Calculated properties

The (001) surface plane of RhLi4H4 (space group I4/m) (8.1 Å slab) was studied in GGA-PBEsol, where its E_surf equals 0.7 J m⁻².

The (10-10) surface of Al5GaAs6 (space group P31m) (18.2 Å film) was studied in GGA-PBE, where its E_surf equals 0.6 J m⁻².

The (110) surface of B2 NiAl (space group Pm-3m) (14.2 Å film) was studied in SevenNet-0 (machine-learned potential), where its E_surf equals 1.1 J m⁻².

Within GGA-PBE, the (010) surface plane of orthorhombic NiGe (space group Pnma) (7.0 Å slab) is found to have an E_surf of 1.4 J m⁻².

The (110) surface plane of NiFe2Mn (space group P4/mmm) (3.4 Å slab) was studied in GGA-PBEsol (remark: doubtful: it includes the strain energy of another functional's geometry), where its E_surf equals 3.0 J m⁻².

Within DFT-LDA, the (11-20) surface plane of Cd2NF (space group R-3m) (5.2 Å slab) is found to have an E_surf of 1.4 J m⁻².

Within MACE-MPA-0+D3(BJ) (machine-learned potential), the (11-20) surface plane of Cd2AsCl (space group P3m1) (9.0 Å slab) is found to have an E_surf of 0.3 J m⁻².

Within PET-MAD-S 1.6 (machine-learned potential), the (010) surface plane of Ta3CN2 (space group Amm2) (9.0 Å slab) is found to have an E_surf of 3.5 J m⁻².

The (110) surface plane of AlMoTi2 (space group Fm-3m) (8.9 Å slab) was studied in GGA-PBE (remark: doubtful: it includes the strain energy of another functional's geometry), where its E_surf equals 2.1 J m⁻².

Within rSCAN, the (11-20) surface plane of SnCdAs2 (space group R-3m) (6.0 Å slab) (remark: doubtful: it includes the strain energy of another functional's geometry) is found to have an E_surf of 0.6 J m⁻².

The (100) surface of AgCuNiSn (space group Pmn21) (6.7 Å film) was studied in GGA-PBE, where its E_surf equals 0.9 J m⁻².

The (110) surface plane of Al2CuNi (space group P4/mmm) (6.2 Å slab) was studied in DFT-LDA (remark: doubtful: it includes the strain energy of another functional's geometry), where its E_surf equals 1.7 J m⁻².